DFT results

At the r²SCAN level, Ag5LiF6 (C2/m) shows an average Bader volume of Li of 3.0 Å^3, an average Bader volume of Ag of 16.9 Å^3 and an average Bader volume of F of 12.0 Å^3.
At the r²SCAN+rVV10 level, In4IrS2 (C2/m) shows an intensity reflection coefficient at 450 nm of 35 %, an intensity reflection coefficient at 550 nm of 33 %, an intensity reflection coefficient at 633 nm of 35 % and an intensity reflection coefficient at 650 nm of 36 %.
According to r²SCAN, ZnNiMg2 (Imm2) has a resistivity × MFP, worst axis of 12.8 ×10⁻¹⁶ Ω m².
At the r²SCAN level, AlBiSbO6 (P-31c) shows a formation energy from the elements of -1.86 eV/atom.
According to r²SCAN, Sn2Ga2In (P4/mbm) has an optical dielectric constant (real part, 633 nm) of -43 and an ε″(633 nm) of 26.
According to r²SCAN, CaRhGe3 (I4mm) has an Im ε_inter at ħω = 0.5 eV of 53, an Im ε_inter at ħω = 0.75 eV of 47, an Im ε_inter at ħω = 1 eV of 46, an Im ε_inter at ħω = 1.25 eV of 57, an Im ε_inter at ħω = 1.5 eV of 30 and an Im ε_inter at ħω = 2 eV of 11.
According to r²SCAN+U, Mn3O4F2 (Cm) has an effective electron mass in the b direction of 3.4 m_e, an effective electron mass at 4° to the ab-plane normal of 5.9 m_e and an effective mass of electrons at an angle of 4° to the crystallographic a axis of 6.2 m_e.
According to r²SCAN, alpha-Ta3Ge has a NN Ta–Ge separation of 2.62 Å.
According to r²SCAN, La2O2(CN2) (lanthanum dioxymonocyanamide) (P-3m1) has a shear modulus of elasticity of 19.4 GPa, an elastic modulus (E) of 54.8 GPa, a Poisson's ratio of 0.41, a density of 4.99 g/cm3, a hydrostatic bulk modulus of 105 GPa and an A^U of 8.1.
At the r²SCAN level, Zn5CuPt6 (Immm) shows an average Pt Bader charge of -0.63 e, an average Cu Bader charge of 0.36 e and an average Zn Bader charge of 0.68 e.
At the r²SCAN+rVV10 level, KZnAs (P-6m2) shows an average K Bader charge of 0.77 e, an average Zn Bader charge of 0.35 e and an average As Bader charge of -1.12 e.
At the r²SCAN shifted to the HSE06 gap + SOC level, PbAl12O19 (P63/mmc) shows an ordinary refractive index at 589 nm of 1.86 and a refractive index along the c axis at 589 nm of 1.83.